Computed values

## PdNaPSe₄ (I4/mcm, no. 140)
HSE06 results
computed least direct gap: 2.20 eV
computed band gap with spin-orbit coupling: 1.68 eV

## Ag$_2$CdGeO$_4$ (I$\bar{4}$)
r2SCAN results
mean Bader charge (Ag): 0.64 e
mean Bader charge (Cd): 1.25 e
mean Bader charge (Ge): 2.40 e
mean Bader charge (O): -1.23 e